Computed values

MgCd2S3 (P-3m1, #164), -1.5% biaxial strain in the (0001) plane
functional: DFT-LDA
volume: 18.2 Å³ per atom